Computed values

Hf2AlB6, (10-10) film, about 9 Å thick ({11-20} on the underlying hexagonal axes), with Nb for the outermost Hf; PBEsol+DMFT; largest lasting moment of a d shell in the paramagnet: 0.094 μB; largest instantaneous moment of a d shell: 1.707 μB; mass enhancement of the quasiparticles: 1.042
trigonal Mo2VSnS8 [P3m1]; PBEsol+DMFT; largest lasting moment of a d shell in the paramagnet: 0.557 μB; largest instantaneous moment of a d shell: 1.836 μB
hexagonal Ca3NiAl3Si2 [P-62m], (10-10) surface, 11.8 Å thick; PBEsol+DMFT; largest lasting moment of a d shell in the paramagnet: 0.042 μB; largest instantaneous moment of a d shell: 0.954 μB; mass enhancement of the quasiparticles: 1.036
CoPt3Ni2 [C2/m], (100) surface, 6.5 Å film; PBEsol+DMFT; largest lasting moment of a d shell in the paramagnet: 1.743 μB; largest instantaneous moment of a d shell: 1.996 μB
ScCoP [P31m], neutral Co-on-Sc antisite, 27-atom cell; PBEsol+DMFT; largest lasting moment of a d shell in the paramagnet: 0.722 μB; largest instantaneous moment of a d shell: 1.571 μB
cubic Ta3V [Fm-3m], (110) surface, 9.1 Å thick; PBEsol+DMFT; largest lasting moment of a d shell in the paramagnet: 0.741 μB; largest instantaneous moment of a d shell: 2.061 μB; mass enhancement of the quasiparticles: 1.205
monoclinic IrCo2 [C2/m], (001) surface, 11.6 Å thick; PBEsol+DMFT; largest lasting moment of a d shell in the paramagnet: 1.036 μB; largest instantaneous moment of a d shell: 1.726 μB; mass enhancement of the quasiparticles: 2.245
monoclinic Sc2Fe2CSn2 [C2/m], (010) surface, 5.1 Å thick; PBEsol+DMFT; largest lasting moment of a d shell in the paramagnet: 1.171 μB; largest instantaneous moment of a d shell: 2.040 μB; mass enhancement of the quasiparticles: 2.520
tetragonal CoPtNi2 [I-4m2]; PBEsol+DMFT; largest lasting moment of a d shell in the paramagnet: 1.429 μB; largest instantaneous moment of a d shell: 1.836 μB; mass enhancement of the quasiparticles: 2.814
rhombohedral Ti3VTe8 [R-3m]; PBEsol+DMFT; largest lasting moment of a d shell in the paramagnet: 1.665 μB; largest instantaneous moment of a d shell: 2.382 μB; mass enhancement of the quasiparticles: 2.204
tetragonal FeIn2S4 (iron thioindate) [I-42m], (101) surface, 4.9 Å thick; PBEsol+DMFT; largest lasting moment of a d shell in the paramagnet: 3.202 μB; largest instantaneous moment of a d shell: 3.292 μB
rhombohedral Pt2S3 (platinum sesquisulfide) [R-3m], substitutional Co impurity at the Pt site (CoPt) (3-fold site), sublattice concentration 1/12; PBEsol+DMFT; largest lasting moment of a d shell in the paramagnet: 0.260 μB; largest instantaneous moment of a d shell: 1.469 μB
Zr2VSe6 [R-3], sheet, 2 layers; PBEsol+DMFT; largest lasting moment of a d shell in the paramagnet: 1.281 μB; largest instantaneous moment of a d shell: 2.045 μB; mass enhancement of the quasiparticles: 2.103
Ruddlesden–Popper Sr3Ti2O7 [I4/mmm], substitutional Ni impurity at the Ti site (NiTi), sublattice concentration 1/4; PBEsol+DMFT; largest lasting moment of a d shell in the paramagnet: 0.039 μB; largest instantaneous moment of a d shell: 1.184 μB
full-Heusler Co2FeAl; PBEsol+DMFT; largest lasting moment of a d shell in the paramagnet: 2.564 μB; largest instantaneous moment of a d shell: 2.776 μB
orthorhombic MoPt2Si3 [Pmc2_1]; PBEsol+DMFT; largest lasting moment of a d shell in the paramagnet: 0.049 μB; largest instantaneous moment of a d shell: 1.678 μB
monoclinic Sr2CrNbO6 [C2/m], substitutional S impurity at the O site (SO) (5-fold site), sublattice concentration 1/18; PBEsol+DMFT (remark: not the ground state); largest lasting moment of a d shell in the paramagnet: 2.905 μB; largest instantaneous moment of a d shell: 3.056 μB
tetragonal Co3Ni4Al7 [P4mm]; PBEsol+DMFT; largest lasting moment of a d shell in the paramagnet: 0.231 μB; largest instantaneous moment of a d shell: 1.320 μB
monoclinic Mn2GeBr6 [C2/m], substitutional Cr impurity at the Mn site (CrMn), sublattice concentration 1/8; PBEsol+DMFT; largest lasting moment of a d shell in the paramagnet: 4.871 μB; largest instantaneous moment of a d shell: 4.884 μB
wolframite-type nickel(II) molybdate, substitutional Cd impurity at the Ni site (CdNi), sublattice concentration 1/4; PBEsol+DMFT (remark: not the ground state); largest lasting moment of a d shell in the paramagnet: 1.837 μB; largest instantaneous moment of a d shell: 1.887 μB
tetragonal Hf2NiZnN [P4/nmm]; PBEsol+DMFT; largest lasting moment of a d shell in the paramagnet: 0.037 μB; largest instantaneous moment of a d shell: 1.009 μB; mass enhancement of the quasiparticles: 1.072
trigonal Co2Ag [P-3m1]; PBEsol+DMFT; largest lasting moment of a d shell in the paramagnet: 1.055 μB; largest instantaneous moment of a d shell: 1.700 μB; mass enhancement of the quasiparticles: 2.745
Mn4GaAl, (100) surface slab, ~8 Å thick ({110} of the parent tetragonal lattice), outermost Al replaced by Si; PBEsol+DMFT; largest lasting moment of a d shell in the paramagnet: 1.464 μB; largest instantaneous moment of a d shell: 2.508 μB; mass enhancement of the quasiparticles: 2.350
Pd3NiSb8 [R-3]; PBEsol+DMFT; largest lasting moment of a d shell in the paramagnet: 0.027 μB; largest instantaneous moment of a d shell: 1.000 μB